First-principles data

crystal, space group, system, theory, computed energy band gap [eV], experiment
SiO2, Ibam, -1.2% biaxial strain in the (010) plane, HSE06, 7.67, "unstrained SiO2 (hexagonal, P3121): band gap 8.9 eV (direct)"
Li2ZnSnS2Se2, C2, -, LDA, 1.25, -